Calculated properties

At the r²SCAN level, a Vac<sub>Nb</sub>[0] center in Nb1 Ni1 Si1 (Imma, No. 74) (36-site supercell) shows a density of states within about 0.4 eV of the Fermi level of 0.617 states/eV per atom.
According to optPBE-vdW, Ag1 Ru1 Sc4 (P4/mmm, No. 123) has a density of states within about 0.4 eV of the Fermi level of 1.248 states/eV per atom.
At the GGA-PBEsol level, Ba substituting for Sr in Sr2CaZn3Sn4 (C222) (1 in 6) shows a density of states within about 0.4 eV of the Fermi level of 0.293 states/eV per atom.
According to HSE12, Ge2 Ni9 Pb1 (P-3m1, No. 164) (remark: doubtful: the average over energy may be far from the value at the Fermi level itself, and can even change the other way) has a density of states within about 0.4 eV of the Fermi level of 0.437 states/eV per atom.
According to r²SCAN, an Y<sub>Al</sub>[0] center in Al4 Nb2 Y1 (I4/mmm, No. 139) (28-site supercell) (remark: doubtful: the average over energy may be far from the value at the Fermi level itself, and can even change the other way) has a density of states within about 0.4 eV of the Fermi level of 0.547 states/eV per atom.
According to GGA-PBEsol, Al3 Ni2 Pt1 (Pmmm, No. 47) has a density of states within about 0.4 eV of the Fermi level of 0.416 states/eV per atom.
At the r²SCAN level, a Ta<sub>Zr</sub> center (site 2 of 2) in ordered Hf<sub>0.25</sub>Zr<sub>0.5</sub>Ti<sub>0.25</sub>N (P3m1, No. 156) (substituted fraction x = 1/8) shows a density of states within about 0.4 eV of the Fermi level of 0.296 states/eV per atom.
According to AM05, B2 TiRu has a density of states within about 0.4 eV of the Fermi level of 0.290 states/eV per atom.
According to r²SCAN, a Pt<sub>Ga</sub>[0] center (site 1 of 3) in Ga4 Pt3 Ru1 Y2 (P-4m2, No. 115) (30-site supercell) has a density of states within about 0.4 eV of the Fermi level of 0.449 states/eV per atom.
According to GGA-PBEsol, Bi1 C2 Hf4 Sn1 (P-6m2, No. 187) (remark: doubtful) has a density of states within about 0.4 eV of the Fermi level of 0.382 states/eV per atom.
At the WC level, In substituting for Zn in HfZnAl2 (P4/mmm) (1 in 8) shows a density of states within about 0.4 eV of the Fermi level of 0.267 states/eV per atom.
According to GAM, a neutral Fe-on-Mg antisite in MgFe2 (Fd-3m) (24-atom cell) has a density of states within about 0.4 eV of the Fermi level of 0.960 states/eV per atom, a spin polarisation near the Fermi level of -63.56 %, a net spin moment of the cell of 44.42 μB and a largest spin moment on one atom of 3.039 μB.